Task: estimate the PBE0@PBE result for ordered WSe1.75Te0.25 (#156) (-1.5% biaxial strain in the (0001) plane).
Answer: calculated band gap Eg 1.78 eV

Q: What does GGA-PBE give for Rb4PtPd (R-3m)?
A: The calculated band gap Eg is 0.88 eV.

Q: What does LDA give for ordered In0.25Al0.75N (#156) (at 8 GPa)?
A: The calculated smallest direct gap is 1.534 eV.

Task: estimate the GGA-PBEsol result for hcp Zr (+3.38% shear strain between [0001] and [1-100]).
Answer: lowest ω_opt(Γ) (< 0 if imaginary) 64.34 1/cm

Task: estimate the HSE06 result for MnCl2 (#12) (-3.6% biaxial strain in the (001) plane).
Answer: maximum local spin moment 4.475 μB

Q: What does RPBE give for YInSc4Al2N8 (Cm)?
A: The conduction-band effective mass is 0.37 m₀.

Q: What does LDA give for AlTi (#25)?
A: The density of states N(E) averaged over approximately EF ± 0.4 eV is 1.094 states/eV per atom.

Task: estimate the LDA result for a sheet of SnPtSe4.
Answer: ionisation energy 5.58 eV

Task: estimate the optB88-vdW result for InBN2 (Pmmn).
Answer: hole effective mass mh* harmonically averaged over directions 0.319 m₀

Q: What does GGA-PBEsol give for ordered In0.5Ga0.5P (#156)?
A: The bulk modulus K is 73 GPa.

Q: What does MACE-MPA-0 (machine-learned potential) give for InAlN2 (P3m1)?
A: The ΔE (vs. P-6m2 phase) is -282.1 meV/atom.

As measured, CdS (P63mc) has a band gap of 2.42 eV (hexagonal).
Q: What does GGA-PBE give for wurtzite CdS (P63mc)?
A: The calculated smallest direct gap is 1.108 eV.

Task: estimate the MEAM (force field) result for CoFe2 (#69) (+1.5% biaxial strain in the (010) plane).
Answer: V/N 11.7 Å^3/atom

Q: What does r²SCAN give for Co6NbMo (#123)?
A: The density ρ is 9.839 g/cm3, the average nearest-neighbour interatomic distance is 2.505 Å, the lattice parameter along the a axis is 3.577 Å, the c-axis length is 7.154 Å and the ⟨dNN⟩ (Mo site, 12-fold coordination) is 2.508 Å.

Q: What does GGA-PBE give for Pb2ZrTiO6 (Amm2) (-1% uniaxial strain along [010])?
A: The lattice parameter along the a axis is 4.016 Å, the unit-cell parameter b is 7.948 Å, the c-axis length is 9.056 Å, the density ρ is 7.463 g/cm3, the average nearest-neighbour interatomic distance is 2.035 Å and the shortest Pb–neighbor distance in the first coordination shell is 2.451 Å.

Task: estimate the PET-OMat-S (machine-learned potential) result for RuAlLa2O6 (#123).
Answer: V/N 11.8 Å^3/atom